Simulation summary

We ran r2SCAN+rVV10 on Li$_2$ReBr$_6$ (lithium rhenium bromide) in No. 162 (remark: not the ground state) and found that its G$_{Hill}$ is 8.97 GPa, its VRH-averaged elastic modulus E is 22.74 GPa, its stiffness matrix element C11 is 45.87 GPa, its stiffness matrix element C12 is 11.69 GPa, its stiffness matrix element C13 is 4.49 GPa and its stiffness matrix element C33 is 23.57 GPa.